First-principles data

Ti3V2Si3 (P63/mcm), (10-12) surface | r2SCAN meta-GGA | work function 4.25 eV
(110) Ti<sub>4</sub>NbCo<sub>5</sub> surface (P4/mmm, #123) | r2SCAN meta-GGA | work function 4.19 eV
(105) Ti<sub>4</sub>MoRe<sub>5</sub> surface (P4/mmm, #123) | r2SCAN meta-GGA | work function 4.71 eV
(001) NdNiSi<sub>2</sub> surface (Cmcm, #63), without spin polarization | r2SCAN meta-GGA | work function 3.94 eV
(100) rock-salt TaN surface | r2SCAN meta-GGA | work function 2.85 eV; vs lab value: TaN (phase not stated): work function = 4.3 eV (film, approximate, gate metal)
(11-21) CaCu<sub>5</sub> surface (P6/mmm, #191) | r2SCAN meta-GGA | work function 3.75 eV
(10-12) Sc<sub>4</sub>SiN<sub>3</sub> surface (P6<sub>3</sub>/mmc, #194) | r2SCAN meta-GGA | work function 3.11 eV
(211) Cu3Au-type TiIr<sub>3</sub> surface | r2SCAN meta-GGA | work function 4.65 eV
Nb3P (I-4), (110) surface | r2SCAN meta-GGA | work function 3.51 eV
(013) Sc<sub>5</sub>Rh<sub>4</sub>Si<sub>6</sub> surface (Immm, #71) | r²SCAN+rVV10 | work function 3.91 eV
(11-20) Nb<sub>5</sub>Si<sub>3</sub>B surface (P6<sub>3</sub>/mcm, #193) | r2SCAN meta-GGA | work function 4.50 eV
(101) τ-MnAl surface (P4/mmm, #123) | r2SCAN meta-GGA | work function 4.66 eV
(10-10) InSn<sub>2</sub>Te<sub>3</sub> surface (P-3m1, #164) | r²SCAN+rVV10 | work function 4.24 eV
(110) Pd<sub>2</sub>AsSe surface (P2<sub>1</sub>/c, #14) | r2SCAN meta-GGA | work function 5.05 eV
(201) ScZr<sub>2</sub>Ga<sub>2</sub> surface (P4/mbm, #127) | r2SCAN meta-GGA | work function 4.19 eV
(001) V<sub>8</sub>N surface (P4<sub>2</sub>/mnm, #136) | r2SCAN meta-GGA | work function 3.66 eV